Computed values

Within r2SCAN+rVV10, hexagonal BN(0001) with a Ti3Al(0001) overlayer is found to have a shortest interatomic distance across the interface of 2.30 Å and a potential step due to the interface dipole of 1.05 eV.